Calculated properties

LaAuZn2Si [C2], Sb substituting for Si, 1 in 5 / DFT-r2SCAN / energy of substitution -0.22 eV
Ga$_{2}$S$_{2}$Te [I4$_{1}$md], Cl substituting for Te (Cl$_{\mathrm{Te}}$), 1 out of 6 / DFT-HSE06 (remark: doubtful) / energy of substitution 0.65 eV
ordered CdS$_{0.5}$Se$_{0.5}$ [P$\bar{1}$], P substituting for S (P$_{\mathrm{S}}$) (site 1 of 2), 1 out of 9 / SevenNet-0 (machine-learned potential) (remark: doubtful) / energy of substitution 1.29 eV
α-MoB$_{2}$, Zn substituting for Mo (Zn$_{\mathrm{Mo}}$), 1 out of 8 / DFT-r2SCAN / energy of substitution 1.58 eV
potassium nickel fluoride K$_{3}$Ni$_{2}$F$_{7}$ [I4/mmm], Cs substituting for K (Cs$_{\mathrm{K}}$) (9-fold site), 1 out of 6 / DFT-HSE06 (remark: not the ground state; doubtful: it includes the strain energy of another functional's geometry) / energy of substitution 0.47 eV
Hf2PtAl2 [P4/mbm], Ga substituting for Al, 1 in 16 / OFR2 (remark: doubtful: it includes the strain energy of another functional's geometry) / energy of substitution -0.12 eV
L21 HfAu$_{2}$In, Cd substituting for In (Cd$_{\mathrm{In}}$), 1 out of 8 / DFT-PBEsol (remark: doubtful) / energy of substitution -0.26 eV
MoAl$_{5}$ intermetallic [P6$_{3}$22], Nb substituting for Al (Nb$_{\mathrm{Al}}$) (site 2 of 3), 1 out of 40 / r2SCAN+SOC / energy of substitution 0.69 eV
ordered Sn$_{0.25}$Ge$_{0.75}$O$_{2}$ [C2], Bi substituting for Ge (Bi$_{\mathrm{Ge}}$) (site 2 of 2), 1 out of 6 / DFT-HSE06 / energy of substitution 3.71 eV
Cd$_{5}$OS$_{4}$ [I$\bar{4}$m2], P substituting for S (P$_{\mathrm{S}}$) (site 2 of 2), 1 out of 12 / r2SCAN+D3(BJ) (remark: doubtful: it includes the strain energy of another functional's geometry) / energy of substitution 2.73 eV
Pd$_{4}$CuIn intermetallic [C2/m], Pt substituting for Pd (Pt$_{\mathrm{Pd}}$) (next to 2 Cu, 3 In and 7 Pd), 1 out of 24 / DFT-HSE06 / energy of substitution 0.19 eV
Pd$_{3}$In intermetallic [Pm$\bar{3}$m], Fe substituting for In (Fe$_{\mathrm{In}}$), 1 out of 8 / DFT-PBEsol / energy of substitution 1.54 eV
Mo$_{2}$Ru$_{3}$Ni$_{3}$ intermetallic [P$\bar{6}$m2], Pt substituting for Ru (Pt$_{\mathrm{Ru}}$), 1 out of 9 / PET-OMAD-S (machine-learned potential) / energy of substitution -0.55 eV
Pd$_{2}$In$_{3}$ intermetallic [P$\bar{3}$m1], Fe substituting for Pd (Fe$_{\mathrm{Pd}}$), 1 out of 12 / r2SCAN+rVV10 / energy of substitution 1.93 eV
SnGeSe$_{3}$ [P$\bar{3}$1m], Al substituting for Sn (Al$_{\mathrm{Sn}}$), 1 out of 6 / DFT-HSE06 (remark: doubtful: it includes the strain energy of another functional's geometry) / energy of substitution -1.52 eV
AuAg3In [R3m], Zn substituting for In, 1 in 7 / r2SCAN+rVV10 (remark: doubtful) / energy of substitution -0.28 eV
InAl$_{2}$As$_{2}$Sb [P3m1], Sn substituting for As (Sn$_{\mathrm{As}}$) (site 3 of 4), 1 out of 12 / DFT-r2SCAN / energy of substitution 1.85 eV
GeSi$_{5}$ [P2], C substituting for Ge (C$_{\mathrm{Ge}}$), 1 out of 8 / PET-OMAD-S (machine-learned potential) / energy of substitution 0.97 eV
chalcopyrite CuGaS2 [I-42d], B substituting for Cu, 1 in 8 / DFT-r2SCAN / energy of substitution 3.87 eV
H6PNO4 [I-42d], Ge substituting for P, 1 in 4 / SevenNet-l3i5 (machine-learned potential) (remark: doubtful: it relaxed to a cell whose proportions differ from the given one's by over 8%) / energy of substitution 3.89 eV
calcium aluminum oxide Ca$_{2}$Al$_{2}$O$_{5}$ [Fmmm], Ga substituting for Al (Ga$_{\mathrm{Al}}$) (4-fold site), 1 out of 8 / r2SCAN+D3(BJ) / energy of substitution 2.90 eV
A15 Nb$_{3}$Ir, vanadium substituting for Ir, 1 out of 8 / optB88-vdW (remark: doubtful: it includes the strain energy of another functional's geometry) / energy of substitution 1.57 eV
δ-Sb$_{2}$Te, Fe substituting for Sb (Fe$_{\mathrm{Sb}}$) (site 2 of 3), 1 out of 24 / rVV10 / energy of substitution 1.05 eV
ordered W$_{0.5}$Mo$_{0.5}$Si [P4mm], Mn substituting for Mo (Mn$_{\mathrm{Mo}}$), 1 out of 8 / DFT-PBEsol / energy of substitution 0.47 eV